DFT results

Ga3AlAs3Sb [No. 8]; DFT-r2SCAN; volume 24 Å³ per atom
In3PAs2 [No. 44], (100) facet, t_film = 6.4 Å; DFT-r2SCAN; mean distance to the nearest neighbour 2.576 Å; distance between the film's outermost nuclei 4.810 Å; shortest distance between two atoms 2.519 Å